First-principles data

Compound; Space group; Case; Functional; Remark; Result
gaseous SbFBr⁻; -; singlet, anion of: bromofluoroantimony; ωB97X-D3(BJ); a ground state's spin is unsure; "q_Hirshfeld(Sb) -0.27 e; q_Hirshfeld(F) -0.35 e; q_Hirshfeld(Br) -0.38 e"
4H-silicon carbide; -; S(Si) center, quasi-cubic Si site, spin moment 0 μB in charge state +2 and 1 μB in charge state +1; DD-r2SCAN; the same atoms are lower as another defect; "double donor level (+/2+) above E_v 2.11 eV; double donor level (+/2+) below E_c 1.39 eV"
Hf⁺ production in the gas phase through e⁻ + HfCl → Hf⁺ + Cl + 2e⁻; -; -; CCSD(T)//ωB97X-D3(BJ); "not checked against measurements; includes a large, rough spin-orbit shift; an atom's spin-orbit lowering may be too small"; thermodynamic threshold energy at 0 K 11.55 eV
amorphous In-Ga-Zn-O (In:Ga:Zn = 2:1:1); -; "In atom (bonded to 5 O and 1 H; to 6 O without the defect; 2.08 Å from the defect) at an O vacancy holding one H (charge +1; as H on metal; the missing O was bonded to 3 In and 1 Zn; nearest metals Zn at 1.9 Å, In at 2.2 Å, In at 2.4 Å, In at 2.6 Å and In at 3.5 Å)"; r²SCAN; "such values missed their lab check, which had only other elements; a learned potential made the glass"; "¹¹⁵In quadrupolar coupling constant C_Q -232 MHz; EFG asymmetry parameter η 0.60"
hexagonal tantalum disilicide; #180; Mo substituting for Ta at the (0001) stacking fault, R = 1/6[21̄1̄0]; r²SCAN; not checked against measurements; "segregation energy at the site closest to the fault plane (negative = bound) 0.027 eV; E_seg at the most stable site near the fault, negative for binding -0.047 eV; change in fault energy per 1% of sites, estimated for a dilute random solid solution -1.0 mJ/m²"
cubic indium oxide; -; Auᵢ center, at the energy minimum of the migration path; r²SCAN; not checked against measurements; "lowest diagonal component of the elastic dipole tensor in its principal axes, for charge state +1 and a Fermi level at the valence band edge (positive if it swells the crystal) 12.6 eV; second-largest principal value of the elastic dipole tensor P_ij at q = +1 with the Fermi level at the valence band edge (positive sign for expansion) 21.4 eV; largest principal value of the elastic dipole tensor in charge state +1 with the Fermi level at the VBM (positive for lattice expansion) 25.1 eV"
HCl adsorption on Si(100)-2×1 with a single F on each atom of every dimer; -; molecular adsorption, coverage 0.85 nm⁻²; ωB97M-V//r2SCAN+rVV10; not checked against measurements; adsorption energy, negative when adsorption is favourable -0.26 eV
SiO2 on the polar faces of 4H-SiC (model 4); -; "C atom (bonded to 1 N at 1.57 Å and 3 Si at 1.93 to 1.96 Å; bonded to the added N; 1.3 Å into the 4H-SiC from the interface at the Si face (0001) of 4H-SiC) at a C dangling bond (backed by three C, a C on a Si site of the top layer) with N in place of the C (charge 0; 0.9 Å into the 4H-SiC from the interface at the Si face (0001) of 4H-SiC) in a stack"; PBEsol ΔSCF on HSE06 geometries; "atoms' shifts narrowly missed their lab check; one small model of the interface"; "XPS binding-energy shift of C 1s from the same atom's defect-free value 0.62 eV; initial-state term of ΔE_B(C 1s) relative to the same atom in the defect-free model 0.70 eV; final-state (screening) contribution to the C 1s binding energy shift relative to the same atom in the defect-free structure -0.08 eV"
S on W's site in free-standing monolayer WSSe (Janus 2H); -; -; r2SCAN+rVV10; not checked against measurements; formation energy when neutral (from α-S and bcc W) 5.56 eV
hydrogen-passivated silicon (110) surface outside the reaction site; -; reaction SiH3CH3(g) → SiH2CH3* + H* (dissociative adsorption) at two bonded surface atoms (bare Ge and bare Ge), surface supercell of 1.25 nm²; transition-state theory on HSE06-D3(BJ)//r2SCAN+rVV10 with a ωB97M-V cluster correction; r2SCAN+rVV10 missed its lab check on barriers; "log₁₀ of the rate of crossing the barrier from the gas, per free site, in s⁻¹, at p = 1 Torr and T = 400 °C -1.2; log₁₀ of the rate of crossing the barrier from the gas, per free site, in s⁻¹, at p = 1 Torr and T = 600 °C -0.5; log₁₀ of the rate of crossing the barrier from the gas, per free site, in s⁻¹, at p = 1 Torr and T = 800 °C 0.0; log₁₀ of the rate of crossing the barrier from the gas, per free site, in s⁻¹, at p = 1 Torr and T = 1000 °C 0.4; base-10 logarithm of the rate constant (s⁻¹) at 400 °C, with the adsorbed state as the initial state 5.9; base-10 logarithm of the rate constant (s⁻¹) at 600 °C, with the adsorbed state as the initial state 7.3"
SiClN(C(CH₃)(NCH₃))(CH₃)* → SiN(C(CH₃)(NCH₃))(CH₃)* + Cl* on the Si-terminated NiSi₂(111) surface; -; -; harmonic transition-state theory on RPBE//rev-vdW-DF2; -; "log10 of the forward rate constant in s⁻¹ at 200 °C 7.5; log10 of the forward rate constant in s⁻¹ at 300 °C 8.3; log10 of the forward rate constant in s⁻¹ at 400 °C 8.8; log₁₀(k_−1/s⁻¹), reverse step, per site with θ = 1 for each reacting adsorbate, T = 300 °C 5.5"
reaction 3 Mo(CO)6(g) + SiH3N(CH3)2(g) → Mo3Si(s) + CH3NCH2(g) + 18 CO(g) + 2 H2(g); -; -; RPBE//rev-vdW-DF2; this method missed its lab check, putting depositions too far uphill; "ZPE-uncorrected reaction energy (electronic energies only) 13.58 eV; ΔG_rxn (200 °C, each gas at 1 bar) 0.96 eV; ΔG_rxn (300 °C, each gas at 1 bar) -1.41 eV; ΔG_rxn (400 °C, each gas at 1 bar) -3.76 eV"
amorphous In-Zn-O with In:Zn = 1:2; -; "O vacancy (charge +1; the missing O was bonded to 1 In and 2 Zn; nearest metals Zn at 1.9 Å, In at 2.0 Å, Zn at 2.9 Å, Zn at 3.3 Å and Zn at 3.4 Å)"; HSE06 on r2SCAN geometries; "not checked against measurements; a learned potential made the glass; it may ionize in a larger cell; this form is never the stable one in HSE06"; "square root of the second central moment of the full EPR spectrum due to In, Ga and H hyperfine interactions 286.7 mT; rms width of the whole ESR spectrum from In, Ga and H hyperfine coupling with the dominant nucleus omitted 8.1 mT; unpaired-spin participation ratio relative to the cell size (about 160 atoms) 0.049"
gaseous SiMe2(tBu); -; name: (tert-butyl)dimethylsilicon; CCSD(T)//ωB97X-D3(BJ); not checked against measurements; "vertical IP 7.10 eV; adiabatic ionization energy (AIE) 6.12 eV; vertical first electron affinity 0.44 eV; VDE of the anion 1.55 eV"
gaseous LaCp2; -; name: bis(cyclopentadienyl)lanthanum; binary-encounter-Bethe (BEB) theory on Hartree-Fock orbitals with an ωB97M-V threshold; "not checked against measurements; Hartree-Fock's electronic state may differ from DFT's"; "total EI cross section (50 eV) 27.1 Å²; total EI cross section (70 eV) 27.9 Å²; total EI cross section (100 eV) 26.6 Å²; total EI cross section (200 eV) 20.6 Å²; total EI cross section (500 eV) 11.9 Å²; total EI cross section (1000 eV) 7.15 Å²"
the gas-phase reaction WO(OiPr)4 → WO(OiPr)3 + OiPr; -; -; a collision-limit estimate on ωB97M-V//PBE0-D3(BJ); not checked against measurements; "upper bound on log10(k∞/s⁻¹) at 200 °C -19.1; upper bound on log10(k∞/s⁻¹) at 300 °C -12.0; upper bound on log10(k∞/s⁻¹) at 400 °C -7.1"
wurtzite gallium nitride; #186; Cr(Ga) center, charge +1, spin 1, about C3v symmetry, nucleus: Ga with 4 N at 1.94 to 1.96 Å, 6.07 Å from the atom with the most spin, mean of 6 alike; HSE; the isotropic part lacks core polarization; "smallest-magnitude principal value of the ⁶⁹Ga hyperfine tensor 0.65 MHz; ⁶⁹Ga principal hyperfine coupling constant (second largest in magnitude) 0.68 MHz; ⁶⁹Ga principal hyperfine coupling constant (largest in magnitude) 0.91 MHz"
trigonal YAl₂Si₂; #164; r2SCAN lattice parameters and atomic positions; r2SCAN with spin–orbit coupling + Boltzmann transport with a constant mean free path; "the same calculation in r2SCAN missed its lab check; so anisotropic that a polycrystal's value can lie far from the mean"; "effective carrier density derived from the magnitude of the averaged Hall coefficient at 295 K 1.05 ×10²² cm⁻³; Hall mobility per nm of mean free path at 295 K 3.37 cm²/Vs"
bare W(110) surface; -; "Mo(CO)6 adsorbed on a full inhibitor layer of butylamine (bound by BuNH2 → C4H10N* + ½ H2; 6.1 per nm²), less one molecule per cell,, supercell area of 1.48 nm²"; optB88-vdW//r2SCAN+rVV10; "not checked against measurements; it binds more strongly between the inhibitors"; molecular adsorption energy (negative if bound) -0.59 eV
the reaction CH3C(O)NC* → CH2C(O)NC* + H* on Ru(10-15); -; -; harmonic transition-state theory on RPBE//rev-vdW-DF2; -; "log10 of the forward rate constant in s⁻¹ at 200 °C 7.4; log10 of the forward rate constant in s⁻¹ at 300 °C 8.2; log10 of the forward rate constant in s⁻¹ at 400 °C 8.9; log₁₀(k_−1/s⁻¹), reverse step, per site with θ = 1 for each reacting adsorbate, T = 300 °C 7.1"
nitrogen-on-oxygen substitutional defect in amorphous indium-gallium-zinc oxide (In:Ga:Zn molar ratio of 3:1:2); -; averaged over sites; HSE; "a learned potential made the glass; not checked against measurements, and a related check on crystals missed; a single hole may be bound too weakly"; effective U of the defect -0.08 eV
gas-phase reaction NbBr4 → NbBr3 + Br; -; -; a collision-limit estimate on ωB97M-V//PBE0-D3(BJ); not checked against measurements; "upper bound on log10(k∞/s⁻¹) at 200 °C -18.0; upper bound on log10(k∞/s⁻¹) at 300 °C -11.8; upper bound on log10(k∞/s⁻¹) at 400 °C -7.4"
the reaction CH3C* → CH3* + C* on Si-terminated IrSi(011) (axes b < a < c); -; -; optB88-vdW//rev-vdW-DF2; not checked against measurements; reaction energy at infinite separation of the adsorbed species 0.60 eV
amorphous Ga-Zn-O with Ga:Zn = 1:5; -; "O atom (neighbours Zn at 1.83 Å (which has 3 O), Zn at 1.89 Å (5 O), Zn at 1.94 Å (4 O); 3.22 Å from the defect) at an O vacancy (charge +2; the missing O was bonded to 4 Zn; nearest metals Zn at 2.3 Å, Zn at 2.7 Å, Zn at 2.8 Å, Zn at 3.4 Å and Zn at 3.7 Å)"; HSE06 on r2SCAN geometries; "such values missed their lab check; a learned potential made the glass"; "C_Q(¹⁷O) 3.74 MHz; EFG asymmetry parameter η 0.62"
the gas-phase ion-pair formation e⁻ + Rh(SiH3)(CO)3 → Rh(SiH3)(CO)2⁻ + CO⁺ + e⁻; -; -; B2GP-PLYP-D3(BJ)//ωB97X-D3(BJ); not checked against measurements; thermodynamic threshold energy at 0 K 13.80 eV
Si-rich a-SiN:H with 13 at.% H (Si₅₂N₅₆H₁₆ model); -; reaction Si-Si + H2O → Si-OH + H-Si of one molecule with one Si-Si bond, at one 2.26 Å bond picked for a low transition state, with the attacked Si bonded to 3 N and 1 Si, and the leaving Si to 3 N and 1 Si at angles of 96°, 109° and 122° to the bond, at the transition state; r2SCAN+rVV10; "the glass is a bond-switching model; the highest of 2 saddles"; "QTAIM charge of the attacked Si center 2.98 e; AIM charge on the departing silicon atom 2.09 e; partial charge (Bader) on the molecule's O -1.42 e; Bader charge on the transferred H atom 0.17 e"
hydroxylated hexagonal La₂O₃(0001) (10.0 OH/nm²); -; (dimethylamino)trimethylsilane adsorbed, supercell area of 1.20 nm²; transition-state theory on HSE06-D3(BJ)//r2SCAN+rVV10; "not checked against measurements; the slab has a lower form; the surface has many forms, and lower ones may exist"; "Arrhenius E_a for molecular desorption at 250 °C 0.86 eV; log10 of the rate constant for non-dissociative desorption in s⁻¹ at 150 °C 7.8; log10 of the rate constant for non-dissociative desorption in s⁻¹ at 250 °C 9.7; log10 of the rate constant for non-dissociative desorption in s⁻¹ at 350 °C 11.1; log10 of the rate constant for non-dissociative desorption in s⁻¹ at 450 °C 12.0"
TaN(100) (cubic, clean, distorted); -; C atom (bonded to 2 C and O, and to Ta of the surface) of intact adsorbed acetylacetone (enol), surface coverage 0.65 nm⁻²; RPBE ΔSCF on r2SCAN+rVV10 geometries; "not checked against measurements; the thin slab distorts; the surface is metastable, as it has a lower form; the slab is probably too thin, so it may be 0.4 eV off; at best metastable, as a reacted form is lower"; core-level C 1s binding-energy shift (relative to C bonded to O and 2 C in gaseous Hacac, 1.31, 1.38 and 1.49 Å from its heavy neighbours, after adding the adsorbate-free surface's work function) -3.74 eV
wurtzite GaN with Mg on 8.33% of the cation sites and Ti on 8.33% of the cation sites; -; stress-free, one quasi-random Ga40Mg4Ti4N48 cell; r2SCAN+rVV10; not checked against measurements; electromechanical coupling coefficient k_t² 2.7 %
orthorhombic Li₂PtH₂; #71; r²SCAN geometry, a < b < c setting; HSE06 + Boltzmann transport with a constant relaxation time; "the same calculation in r2SCAN missed its lab check on Hall coefficients for a constant mean free path; the mean Hall coefficient's sign depends on the scattering that is assumed; so anisotropic that a polycrystal's value can lie far from the mean; numerically unsure, as it hardly conducts in one direction"; "low-field Hall coefficient R_0 for H ∥ a at T = 295 K 0.020 ×10⁻¹⁰ m³/C; ordinary Hall coefficient for B ∥ b and ω_cτ ≪ 1 at 295 K (R_H < 0 for electrons) 6.13 ×10⁻¹⁰ m³/C; ordinary Hall coefficient R_0 in the low-field limit (T = 295 K, H ∥ c, negative for electrons) -0.825 ×10⁻¹⁰ m³/C; direction-averaged initial slope dρ_H/dB of the ordinary Hall resistivity at 295 K (negative if electron-like) 1.77 ×10⁻¹⁰ m³/C"
Sn_4/hydroxylated α-Al₂O₃(0001) with 15.3 μ-OH per nm²; -; minimum-energy configuration found, non-reacted with the surface; rev-vdW-DF2; "the same calculation in r2SCAN+rVV10 missed its lab check; may include a change of the surface itself"; "binding energy per atom relative to isolated adatoms (positive = bound) 1.37 eV; detachment energy of one atom to an isolated adatom 2.65 eV; E_frag (2 + 2 atoms, fragments adsorbed) 2.19 eV"
Al(C2H5)(acac) adsorbed on Al-terminated RuAl(100); -; acac: acetylacetonate; rev-vdW-DF2; -; "Bader charge on the adsorbate (net) -1.18 e; adsorbate-induced work function change, one adsorbate per 1.61 nm² 0.02 eV; maximum harmonic vibrational wavenumber of the adsorbate 3048 cm^-1"